Computed values

V₄Mo₃Rh (space group P4/mmm) by DFT-LDA => V/N 13.6 Å3/atom
Ba2AgPd3Al4 (space group P-4m2) by HSE => calculated band gap 0.00 eV
Ta₂NbMo₅ (space group I4/mmm) by r²SCAN => elastic stiffness constant C33 433.4 GPa, elastic stiffness constant C44 84.74 GPa, Poisson's ratio from the Hill-averaged bulk and shear moduli 0.318, speed of sound (longitudinal, polycrystalline) 5.677 km/s, transverse sound velocity v_t of the polycrystalline aggregate 2.936 km/s, θ_D from the mean sound velocity 385.2 K
C9H5N (space group P-1), +1.5% biaxial strain in the (001) plane by r2SCAN+D3(BJ) => cell length a 3.818 Å, b-axis lattice constant 8.908 Å, length of lattice vector c 10.13 Å, ρ_calc 1.274 g/cm^3, mean distance to the closest neighbouring atom 1.148 Å, minimum distance from H to its nearest neighbors 1.081 Å